rutile stannic oxide (P42/mnm), Cu_Sn center by r2SCAN meta-GGA (remark: the spin is unsure) => N_unpaired (q = +1) 0.0, N_unpaired (q = 0) 1, N_unpaired (q = -1) 2, Cu site-projected magnetic moment inside the PAW augmentation sphere, defect charge 0 0.49 Bohr magnetons, Cu site-projected magnetic moment inside the PAW augmentation sphere, defect charge -1 1.00 Bohr magnetons